Calculated properties

[DFT-r2SCAN] SnAg₃Ca₂ [R-3m]: volume = 22.9 Å³/atom
[DFT-HSE06] InZn [Pmmn], on the lattice of InSn: theoretical band gap = 0.00 eV